DFT results

According to r²SCAN, an H atom (neighbours Ga at 1.59 Å (which has 3 O), Zn at 2.03 Å (3 O); nearest O at 2.82 and 2.86 Å) at an O vacancy holding two H (charge +2; as one H on metal and a hydroxyl; the missing O was bonded to 2 Ga and 1 Zn; nearest metals Ga at 1.8 Å, Zn at 2.0 Å, Ga at 2.7 Å, Zn at 3.1 Å and Zn at 3.6 Å) in amorphous InGaZnO4 of low density (5.24 g/cm³) (remark: such values missed their lab check, which had only other elements; a learned potential made the glass) has a C_Q(²H) of 0.072 MHz and an asymmetry parameter of the nuclear quadrupole interaction of 0.16. According to r2SCAN+rVV10, a surface O atom (bonded to H and 2 Al, and to Hf of the adsorbate; donating an H bond to O; 0.1 Å above the adsorbate-free surface's top heavy atom; one of 2 alike) beside the adsorbed product of the step O-H* + Hf(OtBu)4 → O-Hf(OtBu)3* + tBuOH on hydroxylated α-Al2O3(0001) (15.3 bridging OH/nm²) (adsorption density 0.73 nm⁻²) (remark: the product may have lower forms) has a length of the O–H bond of 0.97 Å, a smallest bonded O–Al distance of 1.84 Å, a longest O-Al bond distance of 2.12 Å, an interatomic distance of the O-Hf bond (substrate to adsorbate) of 2.33 Å and a r(H···O) as hydrogen-bond donor of 1.93 Å. According to r²SCAN, an O atom (neighbours Ga at 1.93 Å (which has 4 O), Zn at 1.98 Å (4 O), Zn at 1.99 Å (5 O), In at 2.17 Å (6 O); 2.52 Å from the defect) at an O vacancy (charge 0; the missing O was bonded to 1 In, 1 Ga and 2 Zn; nearest metals Zn at 1.5 Å, Ga at 1.7 Å, In at 1.9 Å, Zn at 2.6 Å and Zn at 3.6 Å) in amorphous In-Ga-Zn oxide (In:Ga:Zn = 2:1:2) (remark: not checked against measurements; a learned potential made the glass; with the core hole its sign may differ) has an initial-state O 1s core-level shift (CLS) from the mean O binding energy in the defect-free film of 0.17 eV and an O 1s BE shift (initial state only, same atom, defective minus pristine) of 0.15 eV. According to RPBE on rescaled r2SCAN geometries, a free-standing (100) slab, 1.04 nm thick, of RuAl in #221 (conduction along [011] at 300 K, 7 layers of atoms, each face ending in aluminum) (remark: not checked against measurements) has a G_ball/W (ΔEF = -0.2 eV) of 14.2 G₀/nm, a G_ball/W (ΔEF = -0.1 eV) of 12.5 G₀/nm, a G_ball/W (ΔEF = +0.1 eV) of 8.66 G₀/nm and a G_ball/W (ΔEF = +0.2 eV) of 8.10 G₀/nm. According to RPBE ΔSCF on r2SCAN+rVV10 geometries, a Cl atom (in ClGe; bonded to Ge) of reacted GeCl4 (split into ClGe (on Ir) and 3 × Cl (on Ir)) on (2×2) phase of fcc-site O on Ir(111) at 1/4 ML coverage (adsorption density 0.98 nm⁻²) (remark: its lab check passed, but had no case like this; other products may be lower) has a Cl 2p3/2 binding energy (referenced to the Fermi level, calibrated to one measured line) of 198.33 eV. At the HSE06 level, interstitial H near the interface of SiO2 on Si(001) under 1.5% biaxial tension (host a-SiO2, depth from interface 1: 5.5 Å, bonded neighbors: 1 O at q = +1, 1 Si at q = -1) (remark: one site in one model; this method missed its lab check) shows an effective U for charge state 0 of -1.51 eV. According to HSE06, C on O's site in α-quartz SiO2 in P3221 (in its lowest form at each charge) (remark: energies and stresses disagree on it; not checked against measurements) has a pressure coefficient of ε(-1/-2) − EV of -45 meV/GPa and a pressure derivative of the (-1/-2) level depth below the conduction-band minimum of 150 meV/GPa. According to harmonic transition-state theory on rev-vdW-DF2, loss of the cyclic CCHCHCHCH ligand from adsorbed Ru(cyclo-CCHCHCHCH) to the Ru(10-11) surface, leaving Ru* (remark: this method missed its lab check on barriers) has a log10 of the rate constant of the forward reaction in s⁻¹ at 200 °C of 6.5, a log10 of the rate constant of the forward reaction in s⁻¹ at 300 °C of 7.7, a log10 of the rate constant of the forward reaction in s⁻¹ at 400 °C of 8.6 and a log10 of the reverse reaction rate per site in s⁻¹ at unit coverages and 300 °C of 7.1.